Calculated properties

Task: estimate the r²SCAN result for Nb₂MoOs (#225).
Answer: E_f -0.32 eV per atom

Task: estimate the r²SCAN result for Li₂Pd₂Sn (#160).
Answer: crystal density 7.60 g/cm^3, E_compound − E_competing phases 54 meV per atom, crystal binding energy relative to isolated atoms 3.45 eV per atom and DOS at E_F 0.30 per eV per atom

Task: estimate the r2SCAN+rVV10 result for RbBaP (Pnma).
Answer: magnetic moment per atom 0.00 μB/atom

Q: What does r²SCAN give for Sr₂FeRhO₄ (#139)?
A: The largest atom-resolved magnetic moment is 3.41 Bohr magnetons, the saturation magnetic polarisation J_s is 0.54 T, the absolute spin polarisation at the Fermi level is 90 % and the lowest energy among non-FM spin configurations, referenced to FM is 18 meV per magnetic atom.